When orthorhombic FrKMnF₅ [Pmmm] (+3.6% shear, axes [001] and [100]) is calculated with M05-2X, the largest spin moment on one atom is 3.739 μB. We ran GGA-PBEsol on monoclinic Pd₃RhNi [Cm] and found that its density of states within about 0.2 eV of the Fermi level is 1.638 states/eV per atom, its spin polarisation near the Fermi level is -12.86 % and its largest spin moment on one atom is 0.836 μB. We ran SevenNet-l3i5 (machine-learned potential) on monoclinic Hf₃PtS₆Se₂ [C2/m] (remark: doubtful: it includes the strain energy of another functional's geometry) and found that its energy of formation is -1.17 eV/atom. When monoclinic In₄SiS₄ [Cc] (uniaxial strain ε = +2% along [010]) is calculated with SevenNet-l3i5 (machine-learned potential), the volume is 27.1 Å³/atom.